{"formula": "beta-uranium sesquinitride", "case": "(0001) face, 5.7 Å thin film", "xc": "PBEsol+SOC", "electron affinity [eV]": 4.01}
{"formula": "NiRb2S2", "case": "(010)-oriented slab, film thickness ~11 Å, plane indexed on the ordered lattice, O replacing the outermost S atoms", "xc": "r2SCAN", "electron affinity [eV]": 1.96}